compound & symmetry & case & functional & E_form [eV] \\
\hline
Ni2PdSi2 & P4/mbm & neutral vacant Ni site (Vac_Ni), 30-atom simulation cell, with respect to the elemental phases & PET-OMat-S (machine-learned potential) & 1.18 \\